First-principles data

The (101) facet of anti-ThCr2Si2-type BiGd<sub>2</sub>O<sub>2</sub> was studied in r2SCAN meta-GGA, where its surface energy equals 0.83 J/m².
The (111) facet of tetragonal niobium molybdenum boride Nb<sub>2</sub>MoB<sub>2</sub> (P4/mbm) was studied in r2SCAN meta-GGA, where its surface energy equals 3.45 J/m².
Within r2SCAN meta-GGA, the (010) facet of orthorhombic calcium cobalt silicide CaCoSi<sub>2</sub> (Cmcm) (no spin) is found to have a surface energy of 1.15 J/m².
The (20-25) facet of 9R-RuBaO<sub>3</sub> was studied in r2SCAN meta-GGA, where its surface energy equals 0.99 J/m².
The (11-1) facet of monoclinic AlGaCu<sub>2</sub>Se<sub>2</sub>S<sub>2</sub> (C2) was studied in r2SCAN meta-GGA, where its surface energy equals 0.48 J/m².
Within r2SCAN meta-GGA, the (211) facet of cubic niobium phosphide Nb<sub>3</sub>P (Pm-3n) is found to have a surface energy of 1.95 J/m².
Within r2SCAN+rVV10, the (21-30) facet of hexagonal zirconium tin silicide Zr<sub>5</sub>Sn<sub>3</sub>Si (P6<sub>3</sub>/mcm) is found to have a surface energy of 1.85 J/m².
Within r2SCAN meta-GGA, the (0001) facet of hexagonal yttrium cobalt iodide Y<sub>2</sub>Co<sub>2</sub>I (P6<sub>3</sub>/mmc) is found to have a surface energy of 0.32 J/m².
The (0001) facet of rhombohedral intermetallic Pr<sub>3</sub>Hg<sub>8</sub> (R-3m) was studied in r2SCAN meta-GGA, where its surface energy equals 0.71 J/m².
Within r2SCAN meta-GGA, the (001) facet of tetragonal niobium silicide Nb<sub>3</sub>Si (I-4) is found to have a surface energy of 2.45 J/m².
The (101) facet of orthorhombic niobium osmium boride NbOsB (Pbam) was studied in r2SCAN meta-GGA, where its surface energy equals 3.48 J/m².
Experimentally, Co (Fm-3m) has a mean surface energy of 2.282 J/m² (high temperature, near melting point). Within r2SCAN meta-GGA, the (111) facet of fcc Co is found to have a surface energy of 2.41 J/m².
Within r2SCAN meta-GGA, the (10-11) facet of hexagonal V<sub>2</sub>CAs (P6<sub>3</sub>/mmc) is found to have a surface energy of 1.79 J/m².
Within r2SCAN meta-GGA, the (102) facet of tetragonal lithium aluminum telluride LiAlTe<sub>2</sub> (I-42d) is found to have a surface energy of 0.42 J/m².
Within r2SCAN+rVV10, the (0001) facet of trigonal vanadium telluride VTe<sub>2</sub> (P-3m1) is found to have a surface energy of 0.20 J/m².
The (110) facet of tetragonal hafnium tantalum nitride HfTa<sub>2</sub>N (P4/nmm) was studied in r2SCAN meta-GGA, where its surface energy equals 2.21 J/m².
Within r2SCAN meta-GGA, the (041) surface of ScHf2Sn (Cmcm) is found to have a surface energy of 1.49 J/m².
Within r2SCAN meta-GGA, the (110) facet of tetragonal intermetallic Er<sub>2</sub>Ni<sub>2</sub>Sn (P4/mbm) (no spin) is found to have a surface energy of 1.42 J/m².
The (011) facet of orthorhombic intermetallic NaInSn<sub>2</sub> (P2<sub>1</sub>2<sub>1</sub>2<sub>1</sub>) was studied in r2SCAN meta-GGA, where its surface energy equals 0.51 J/m².
Within r2SCAN meta-GGA, the (101) surface of Ba2Nb5O9 (P4/mmm) is found to have a surface energy of 1.48 J/m².
Within r2SCAN+rVV10, the (013) facet of orthorhombic sodium silver antimonide Na<sub>3</sub>Ag<sub>4</sub>Sb<sub>4</sub> (Immm) is found to have a surface energy of 0.59 J/m².
Within r2SCAN+rVV10, the (131) surface of Nd2Er3Te6 (C2/m) is found to have a surface energy of 0.56 J/m².
Within r2SCAN meta-GGA, the (01-12) surface of Hf8C5 (R-3m) is found to have a surface energy of 2.03 J/m².
The (010) surface of Ti3AlO (Cmcm) was studied in r2SCAN meta-GGA, where its surface energy equals 2.04 J/m².